Pb6CdTe7 [I4/mmm, No. 139], V_{Pb}^{×} (site 3 of 3), 28-atom cell / AM05 (remark: doubtful: the moment doesn't fit the electron count, so bands are partly filled on this k-mesh) / net spin magnetization integrated over the cell: 0.862 μ_B / maximum spin magnetic moment on a single atom: 0.166 μ_B
Sc2S2BrI, isolated sheet / HSE (remark: doubtful) / CBM depth below vacuum: 4.0 eV
TaNbVW [F-43m, No. 216] / GGA-PBEsol / calculated band gap Eg: 0.0 eV
Fe5GaGe2 [I4/mmm, No. 139] / GGA-PBEsol / density of electronic states g(E) within roughly 0.4 eV on either side of the Fermi level: 0.831 states/eV per atom / spin polarization P close to the Fermi level: 4.93 % / maximum spin magnetic moment on a single atom: 2.358 μ_B
TiFeH [Pmma, No. 51] / WC / density of electronic states g(E) within roughly 0.4 eV on either side of the Fermi level: 0.626 states/eV per atom
LaYO2Te [I4mm, No. 107] / r²SCAN+rVV10 / average volume per atom: 21 Å3/atom
ZrTiV2Mo4N8 [C2/m, No. 12] / r²SCAN / density of electronic states g(E) within roughly 0.4 eV on either side of the Fermi level: 0.432 states/eV per atom / enthalpy of mixing ΔH_mix from the P2/m end members ZrVMo2N4 and TiVMo2N4: 6.270 meV/atom
YAg2Al [Fm-3m, No. 225] / LDA / density of electronic states g(E) within roughly 0.2 eV on either side of the Fermi level: 0.379 states/eV per atom / Fermi velocity averaged over the Fermi surface: 6.676 10⁵ m/s
RbLiTeCl6 [P312, No. 149], Cl_{i}^{×}, 27-atom cell / r²SCAN (remark: doubtful: the result may have an error that comes from the set-up or the analysis) / largest atomic shift in the host crystal: 2.288 Å
RbAgO2 [Cmcm, No. 63] / optPBE-vdW / average volume per atom: 22 Å3/atom
Na5MoNO4 [Cmcm, No. 63], S_{N}, 1 in 4 / r²SCAN (remark: doubtful: two programs disagree under PBEsol) / maximum spin magnetic moment on a single atom: 0.511 μ_B
CrTiTaC3 [Cm, No. 8], Mn_{Cr} (site 2 of 2), 1 in 4 / HSEsol (remark: doubtful: the cell isn't fully relaxed) / density of electronic states g(E) within roughly 0.4 eV on either side of the Fermi level: 0.129 states/eV per atom / spin polarization P close to the Fermi level: 4.86 % / net spin magnetization integrated over the cell: 0.251 μ_B / maximum spin magnetic moment on a single atom: 2.775 μ_B
titanium dibromide (TiBr2) [C2/m, No. 12], V_{Br}^{×} (site 2 of 2), 36-atom cell / r²SCAN+D3(BJ) / average outward relaxation of the first-neighbor shell around the defect: -0.053 Å / largest atomic shift in the host crystal: 0.116 Å
AgNiS2(11-20) slab [P63/mmc, No. 194], 5.0 Å film / SG4 (remark: doubtful: it includes the strain energy of another functional's geometry) / surface energy γ: 0.6 J m-2
Y4Ag3Zn [P4/mmm, No. 123], Au_{Zn}, 1 in 4 / r²SCAN / lattice parameter along the a axis: 3.603 Å / cell parameter along the c axis: 14.50 Å / mean distance between the dopant and its 8 nearest neighbours: 3.090 Å / volume change per atom: 0.123 %
MoCoGe4 [Pmc21, No. 26] / r²SCAN / lattice parameter along the a axis: 3.455 Å / b lattice parameter: 8.090 Å / cell parameter along the c axis: 6.354 Å / density ρ: 8.328 g/cm3 / mean nearest-neighbor separation: 2.489 Å / shortest interatomic distance d_min: 2.376 Å